First-principles data

Compound; Space group; System; Method; Remark; Result
4H-silicon carbide; P63mc, #186; In substitutional on C (InC), site 2b, first coordination shell 4 × Si, average site–Si distance 1.88 Å; DD-RSH-CAM; this method missed its lab check; "highest stable charge 4 e; lowest stable charge -1 e"
F-43m phase of GaAs with C-for-Ga substitution at 6.25% of the Ga positions (doping level 1.4×10²¹ cm⁻³); -; neutral dopants on a regular lattice, r2SCAN cell of the dopant-free crystal, SOC off; TASK on r2SCAN geometries; not checked against measurements; computed band gap of the undoped host 1.537 eV
low-cristobalite SiO2(101) carrying 4.9 surface-bound Cl per nm²; -; "reaction BuSH → SBu* + H* (by S-H scission, opening one of the surface's Si-O bonds; BuSH = butanethiol), 1.63 nm² supercell"; r2SCAN+rVV10; -; "Bader charge of the reacting O atom at the transition state -1.52 e; Bader charge of the reacting Si atom at the transition state 3.11 e; Bader charge of the reacting S atom at the transition state -0.67 e; Bader charge of the reacting H atom at the transition state 0.59 e"
ring-opening step cyclo[BBB]* → BBB* on the Rh(211) surface; -; -; rev-vdW-DF2; "the saddle has no imaginary mode on a rigid slab; the barrier may be too low, as DFT didn't follow the whole path"; "B-B distance in the transition state (breaking bond) 2.38 Å; net Bader charge on the adsorbate in the transition state 0.37 e; zero-point correction to the forward barrier -0.03 eV"
hexagonal boron nitride; -; C substitutional on B (CB), at the measured lattice, charge 0, spin 1/2, about C3v symmetry, nucleus: B with 3 N at 1.44 Å, 4.34 Å from the atom with the most spin, mean of 3 alike; r2SCAN on HSE06 geometries; in a test radical the isotropic part was over 25% off the all-electron value; "isotropic ¹¹B hyperfine coupling a 0.33 MHz; axial ¹¹B hyperfine coupling b (A∥ = a + 2b) -0.41 MHz"
gas-phase reaction SiCl3(CH2CH2CH3) + Si(NH2)(OSiH3)3 → Si(OSiH3)3(NHSiCl2(CH2CH2CH3)) + HCl; -; "second reactant: a molecular model of an amino group on oxide; surface modeled: silicon oxynitride"; transition-state theory with Eckart tunneling on ωB97M-V//ωB97X-D3(BJ); not checked against measurements; "log10 of the rate constant in cm³ molecule⁻¹ s⁻¹ (100 °C, high-pressure limit) -24.8; log10 of the rate constant in cm³ molecule⁻¹ s⁻¹ (200 °C, high-pressure limit) -23.5; log10 of the rate constant in cm³ molecule⁻¹ s⁻¹ (300 °C, high-pressure limit) -22.6; log10 of the rate constant in cm³ molecule⁻¹ s⁻¹ (400 °C, high-pressure limit) -21.9"
amorphous phase of In-Ga-Zn-O with 2:1:1 cation stoichiometry; -; O atom (bonded to 1 In, 2 Ga and 1 Zn at 1.84 to 2.44 Å), defect-free quenched configuration #2; HSE06 on r2SCAN geometries; "such values missed their lab check; a learned potential made the glass"; quadrupole coupling C_Q of ¹⁷O -3.55 MHz
a single Ir adatom at an A step (with a square microfacet), with In in every second site of its edge, of Ir(111); -; -; GGA-PBEsol; "the same calculation in r2SCAN+rVV10 missed its lab check on metal adatoms; the adatom is metastable, as it's lower once it enters or rearranges the surface; the added element's arrangement is assumed"; adsorption energy at the step's foot, from the free atom (negative if bound) -7.616 eV
wurtzite AlN with Mg on 25% of the cation sites and Ta on 12.5% of the cation sites; -; (0001) film at -3% biaxial strain, one quasi-random Al30Mg12Ta6N48 cell, single domain; LDA; the same calculation in r2SCAN+rVV10 missed its lab check; piezoelectric constant d33,f of a clamped film (along its normal) 4.83 pm/V
a-InGaO (In:Ga = 1:5); -; "O atom (bonded to 1 In and 2 Ga; 2.83 Å from the defect) at an O vacancy holding one H (charge +1; as H on metal; the missing O was bonded to 3 Ga; nearest metals Ga at 1.8 Å, Ga at 1.8 Å, Ga at 2.2 Å, Ga at 3.5 Å and Ga at 3.9 Å)"; r²SCAN; "not checked against measurements; a learned potential made the glass; without the cell's charged background, about 0.2 eV higher per unit of positive charge; with the core hole its sign may differ"; "initial-state O 1s binding-energy shift (relative to its element's mean in the defect-free film) 0.17 eV; initial-state O 1s binding-energy shift (relative to the same atom without the defect) 0.26 eV"
zinc-blende ZnSe; F-43m; Hf on Zn's site; r2SCAN with HSE06 band edges + a polaron self-interaction correction; such peaks were too low in GaN; emission peak if radiative (hole capture at charge +1) 1.40 eV
wurtzite ZnO with Mg on 25% of the cation sites, with the dopants filling adjacent basal planes in turn; -; stress-free, Zn36Mg12O48 cell; r2SCAN+rVV10; not checked against measurements; longitudinal sound speed along c at open circuit 6.76 km/s
gas-phase reaction SiH2I2 + CH3OH → SiHI2OCH3 + H2; -; -; ωB97M-V//ωB97X-D3(BJ); this method missed its lab check on activation energies; activation enthalpy at 298 K (from separated reactants, singlet path) 111.7 kJ/mol
a-InGaO (In:Ga = 1:2); -; "O atom (bonded to 2 In and 1 Ga; 2.73 Å from the defect) at interstitial H (charge -1; as H on metal; nearest metals Ga at 1.5 Å, Ga at 2.1 Å, In at 2.8 Å, Ga at 2.8 Å and In at 2.9 Å)"; r²SCAN; "not checked against measurements; a learned potential made the glass; usually not the lowest form at this charge; without the cell's charged background, about 0.2 eV higher per unit of positive charge; with the core hole its sign may differ"; "initial-state O 1s binding-energy shift (relative to its element's mean in the defect-free film) 0.12 eV; initial-state O 1s binding-energy shift (relative to the same atom without the defect) 0.04 eV"
noncentrosymmetric orthorhombic Pca2₁ polymorph of Hf0.5Zr0.5O2; -; biaxially strained (+2%) (001) film, single Hf16Zr16O64 SQS, coherent polarization reversal, O-crossing path through Pbcm (cation planes traversed); r²SCAN; "the same calculation in r2SCAN+rVV10 missed its lab check; real films switch at far lower fields"; "intrinsic coercive field from the path's steepest slope (forward) 16.2 MV/cm; intrinsic coercive field from the path's steepest slope (backward) 16.2 MV/cm"
gas-phase dissociative electron attachment e⁻ + n-C6H14 → CH3CHCH2CH2CH2CH3⁻ + H; -; parent molecule: hexane; B2GP-PLYP-D3(BJ)//ωB97X-D3(BJ); not checked against measurements; thermochemical threshold energy at 0 K 4.28 eV
B2 RuAl; Pm-3m; S on Al's site; GGA-PBEsol; not checked against measurements; isotropic principal value of the elastic dipole (positive if it expands the crystal) -3.7 eV
elementary step Ru(CO)2* → Ru(CO)* + CO* on the Ru/Si-terminated (110) surface of RuSi in the CsCl structure type; -; -; rev-vdW-DF2; this method missed its lab check; activation barrier from the adsorbed reactant 0.69 eV
Si28B6P4O75 model of BPSG with three B and two P for every 14 Si; -; reaction P-O + H2 → P-H + H-O of one molecule with one P-O bond, at one 1.57 Å bond picked for a low product, with the attacked P bonded to 4 O, and the leaving O to 1 P and 1 Si at an angle of 163° to the bond, with the molecule beside it, before it reacts; r2SCAN+rVV10; the glass is a bond-switching model; "Bader charge of the attacked P 3.77 e; Bader charge of the leaving O -1.61 e; Bader charge of the molecule's attacking H -0.02 e; Bader charge of the transferred H 0.03 e"
O vacancy with added NH near the interface of amorphous Al2O3 on amorphous InGaZnO4; -; z = 1.5 Å into amorphous InGaZnO4, with z = 0 at interface 1; HSE06; "one site in one model; this method missed its lab check"; isotropic N-14 hyperfine coupling of the atom with the most spin (charge state +1) 34.6 MHz
a-Al2O3 slab with 7.2 surface OH per nm²; -; "reaction O-H* + MoCl5 → O-MoCl4* + HCl at a full inhibitor layer of ethanethiol (bound by EtSH + OH* → C2H5S* + H2O; 4.5 per nm²), 1.11 nm² surface unit cell, gas-phase pressure of 10 Pa"; transition-state theory on HSE06-D3(BJ)//r2SCAN+rVV10; "not checked against measurements; an unconfirmed saddle; one patch of a glass that a learned potential made; the slab has a lower form; with estimated vibrations"; "log10 of the net rate per site in s⁻¹, ignoring competing reactions (250 °C) -11.3; log10 of the net rate per site in s⁻¹, ignoring competing reactions (400 °C) -9.3; log10 of the net rate per site in s⁻¹, ignoring competing reactions (550 °C) -8.0"
SnCl4 on the bare (010) surface of orthorhombic NiSi (Pnma, b the shortest lattice parameter); -; molecularly adsorbed at 0.89 per nm²; r2SCAN+rVV10; "partly dissociated, with a bond stretched by over 18%; the thin slab distorts; the surface is metastable, as it has a lower form; at best metastable, as a reacted form is lower in r2SCAN+rVV10"; "net Bader charge on the adsorbate -1.28 e; work function change on adsorption 0.39 eV"
amorphous MoO3 surface bearing 4.1 OH groups per square nanometer, a model of the native oxide on Mo metal; -; "reaction O-H* + HfCl4 → O-HfCl3* + HCl at a full inhibitor layer of butanethiol (bound by BuSH + OH* → C4H9S* + H2O; 4.1 per nm²), less one molecule per cell,, 1.46 nm² supercell"; optB88-vdW//r2SCAN+rVV10; "not checked against measurements; one patch of a glass that a learned potential made; the separated products may be too high"; reaction energy (from the separated reactants to the separated products) -0.27 eV
an N vacancy near the interface of SiO2 on Si3N4; -; 1.1 Å into the amorphous Si3N4 from interface 2, at a site bonded to 3 Si; HSE06; "one site in one model; shallow levels aren't counted; the defect moves or rebonds away from this site"; "stable charge with the Fermi level at the VBM of amorphous Si3N4 1 e; stable charge with the Fermi level at the CBM of amorphous Si3N4 -1 e"
one Zn atom on free-standing monolayer GaSe with one Se vacancy in the upper face; -; where it lands from above; r2SCAN+rVV10; this method missed its lab check; height above the sheet's mid-plane 4.54 Å
Re substituting for W in amorphous WN; -; mean value over the sites sampled; PBEsol on r2SCAN geometries; "not checked against measurements; a learned potential made the glass; some hops don't start from their lowest state; sites were chosen for an easy hop of the host's atom"; "binding energy to a neighbouring W vacancy (positive if they attract) 0.03 eV; barrier to hop into a neighbouring W vacancy 1.24 eV; activation energy of the vacancy hop relative to W's own (barrier difference less binding) -0.02 eV"
wurtzite CoO(0001) with 5.7 bridging OH per nm² (a model of native cobalt oxide); -; "reaction O-H* + Ru(EtCp)2 → O-Ru(EtCp)* + EtCpH (Ru(EtCp)2 = bis(ethylcyclopentadienyl)ruthenium) at a full inhibitor layer of butanethiol (bound by BuSH + OH* → C4H9S* + H2O; 5.7 per nm²), less one molecule per cell,, 1.40 nm² surface unit cell, gas-phase pressure of 10 Pa"; transition-state theory on rev-vdW-DF2//r2SCAN+rVV10; "not checked against measurements; a structure isn't fully relaxed; from a constrained structure, not a true saddle; the final products' energy is unknown; this method nearly closes the oxide's gap; with estimated vibrations"; "log10 of the net rate per site in s⁻¹, ignoring competing reactions (150 °C) -64.2; log10 of the net rate per site in s⁻¹, ignoring competing reactions (250 °C) -52.1; log10 of the net rate per site in s⁻¹, ignoring competing reactions (350 °C) -43.9"
the gas-phase dissociation SbMe2(iPr) → SbMe2 + iPr; -; -; ωB97M-V//ωB97X-D3(BJ); not checked against measurements; bond dissociation energy at 0 K 2.23 eV
hydroxylated monoclinic HfO2(-111), with 2.3 terminal OH and 2.3 bridging OH per nm²; -; "reaction O-H* + O-Hf(NEtMe)3* → (O)2Hf(NEtMe)2* + HNEtMe (later ligand exchange; following O-H* + Hf(NEtMe)4 → O-Hf(NEtMe)3* + HNEtMe; the grafted Hf is bonded to two O of the surface), 1.31 nm² cell"; ωB97M-V//r2SCAN+rVV10; not checked against measurements; "reaction energy (to the separated products) 1.75 eV; reaction energy (to the separated products, at the best site found) 1.07 eV; reaction energy (to the adsorbed products, before desorption) 0.73 eV; desorption energy of the gaseous product 1.02 eV"
ceria (cerium(IV) oxide); -; Ta interstitial defect (Ta(i)); DD-RSH-CAM; "a lower state may be missing; spin-orbit coupling matters here, and is left out; less sure for a partly filled d or f shell; r2SCAN misplaces the host's 4f levels; an unsure finite-size correction; this method missed its lab check"; "transition level above valence band (+5/+3) 2.94 eV; transition level below conduction band (+5/+3) 2.20 eV"
bare Cu(111); -; "reaction Hf(MeCp)2Me(OMe) → Hf(MeCp)2(OMe)* + Me* (Hf(MeCp)2Me(OMe) = methoxo(methyl)bis(methylcyclopentadienyl)hafnium) at a full inhibitor layer of pyridine (bound by pyridine → C5H4N* + ½ H2; 4.7 per nm²), less one molecule per cell,, 1.48 nm² cell, gas at 10 Pa"; transition-state theory on r2SCAN+rVV10; "not checked against measurements; no saddle was found; the products lie above the transition state; with estimated vibrations"; log10 of the forward rate per site in s⁻¹, ignoring the reverse reaction (250 °C) -5.1
a-GaZnO (Ga:Zn = 5:1); -; "Ga atom (neighbours O at 1.80, 1.83, 1.88 and 1.89 Å; nearest metal Ga at 3.07 Å; 4.41 Å from the defect) at an O vacancy holding one H (charge 0; as H on metal; the missing O was bonded to 3 Ga; nearest metals Ga at 1.6 Å, Ga at 1.7 Å, Ga at 1.9 Å, Zn at 3.2 Å and Ga at 3.3 Å)"; LAK on r2SCAN geometries; "a learned potential made the glass; this form is never the stable one in HSE06"; "net s spin on the atom (in its PAW sphere) 0.010 electrons; net p spin on the atom (in its PAW sphere) 0.011 electrons; net d spin on the atom (in its PAW sphere) 0.002 electrons"